Ti$_{4}$FeRh$_{3}$ (P4/mmm, tetragonal) was studied in r²SCAN, where its Ti–Fe nearest-neighbor distance equals 2.57 Å and its Ti–Rh nearest-neighbor distance equals 2.68 Å.

Within r²SCAN+rVV10, Sr$_{4}$Sb$_{2}$N (I4/mmm, tetragonal) is found to have a Sb 5s electron count per atom (filled states) of 1.8, an occupied Sb 5s band centre relative to E$_{F}$ of -7.76 eV, a Sb 5p electron count per atom (filled states) of 4.8, an occupied Sb 5p band centre relative to E$_{F}$ of -0.82 eV, a N 2p electron count per atom (filled states) of 4.7 and an occupied N 2p band centre relative to E$_{F}$ of -1.10 eV.

Within r²SCAN+rVV10, RbBBr$_{4}$ (Pmn2$_{1}$, orthorhombic) is found to have a m*$_{DOS}$ (electrons) of 1.8 m₀, a conduction band effective density of states N$_{c}$ at 300 K of 6e+19 cm⁻³, a splitting between the lowest and second-lowest conduction bands of 0.10 eV, a m$_{h}$* of 3.3 m₀, a valence band DOS mass of 6.1 m₀ and an effective valence band density of states (300 K) of 3.8e+20 cm⁻³.

Li$_{2}$Ca$_{3}$Cl$_{8}$ (Cmce, orthorhombic) was studied in r²SCAN+rVV10 shifted to the HSE06 gap, where its n(0) equals 1.64, its high-frequency dielectric constant equals 2.70, its index of refraction n for 589 nm light equals 1.66, its double refraction at long wavelengths equals 0.013, its birefringence (λ = 589 nm) equals 0.014 and its Abbe coefficient equals 50.

Within r²SCAN, Ti$_{2}$VZn$_{2}$ (C2/m, monoclinic) is found to have a Fermi-level DOS projected onto Ti 3d orbitals (per eV per Ti atom) of 0.94, a Fermi-level DOS projected onto V 3d orbitals (per eV per V atom) of 0.76 and a Fermi-level DOS projected onto Zn 3d orbitals (per eV per Zn atom) of 0.015.

Within r²SCAN, Y4CoAg (F-43m) is found to have an average Bader volume of Y of 20.6 Å^3, an average Bader volume of Co of 30.2 Å^3 and an average Bader volume of Ag of 32.0 Å^3.

Fr$_{2}$AgNiF$_{6}$ (I4/mmm, tetragonal) was studied in r²SCAN+U, where its net magnetization equals 0.067 T.

Within r²SCAN, CaY$_{5}$Ag$_{6}$ (Cmmm, orthorhombic) is found to have a ρλ product along the least favorable axis of 16.6 ×10⁻¹⁶ Ω m².